Calculated properties

baddeleyite (zirconium(IV) oxide), Hf_{i} migration, path: the lowest for long-range travel along one line, charge +2 by DFT (r2SCAN) (remark: a rival form or path lies close; not checked against measurements) => migration barrier at a hydrostatic volumetric strain of +1.5% 2.363 eV, E_m at -2% biaxial (001) in-plane strain 2.538 eV, E_m at +2% biaxial (001) in-plane strain 2.338 eV, activation energy for migration with uniaxial stress along [100] giving +1% strain 2.519 eV